compound	space group	functional	net magnetic moment [μB per atom]
tetragonal Ba2UCuO6	I4/m	hybrid DFT (HSE06)	0.10